Calculated properties

| Compound | Case | Theory | Remark | CBM depth below vacuum [eV] |
|---|---|---|---|---|
| MgSn3O4 | neutral Mg vacancy in a sheet, 32-atom cell | HISS | doubtful | 4.34 |